Computed values

Calculations on the etch step (*CH2)SiF3 + H2O(g) → *CH3 + SiF3(OH)(g) (H2O breaking the last Si-C back bond) on α-cristobalite SiO2(101) with 4.9 single silanols per nm² (1.63 nm² cell) with HSE06-D3(BJ)//r²SCAN+rVV10 with a CCSD(T) cluster correction (remark: not checked against measurements) yield an E_ads of the reactant (negative if bound) of -0.56 eV, an overall reaction energy (isolated reactants to isolated products) of -0.67 eV, a reaction energy before product desorption (relative to isolated reactants) of -1.35 eV and a desorption energy E_des of the volatile product of 0.68 eV.